Computed values

1. SnPd<sub>12</sub>La<sub>3</sub> in P4/mmm: DFT-r2SCAN states at Fermi level with spin-orbit coupling 0.23 per eV per atom
2. orthorhombic WTe<sub>2</sub>: r²SCAN+rVV10 mean Bader charge (W) 0.68 e, mean Bader charge (Te) -0.34 e
3. α-Na<sub>3</sub>PO<sub>4</sub>: DFT-r2SCAN formation energy -2.4 eV/atom; vs measured: formation enthalpy = -1920 kJ/mol (298 K)
4. AlLa<sub>4</sub>Si<sub>3</sub> in Pmm2: DFT-r2SCAN mean Bader charge (La) 1.20 e, mean Bader charge (Al) -0.19 e, mean Bader charge (Si) -1.53 e